Al3Fe in P42/mnm, free holes by r2SCAN + SOC (remark: The undoped crystal's own electrons and holes change the coefficient by 10 μV/K or more up to 10¹⁸ per cm³ at 300 K, up to 10¹⁹ at 600 K and up to 10²⁰ at 900 K, and the second set's often at heavier doping and lower temperature too. Those values hang on the gap, and on giving electrons and holes the same relaxation time. HSE06 gives these bands a gap of 0.65 eV) → thermoelectric power at 900 K and a carrier density of 1e+18 cm⁻³ 89 uV/K, thermoelectric power at 900 K and a carrier density of 1e+19 cm⁻³ 107 uV/K, thermoelectric power at 900 K and a carrier density of 1e+20 cm⁻³ 187 uV/K, thermoelectric power at 900 K and a carrier density of 1e+21 cm⁻³ 97 uV/K
chalcopyrite AlGaP2, conduction-band electrons by r2SCAN + SOC → thermoelectric power at 900 K and a carrier density of 1e+18 cm⁻³ -651 uV/K, thermoelectric power at 900 K and a carrier density of 1e+19 cm⁻³ -453 uV/K, thermoelectric power at 900 K and a carrier density of 1e+20 cm⁻³ -261 uV/K, thermoelectric power at 900 K and a carrier density of 1e+21 cm⁻³ -110 uV/K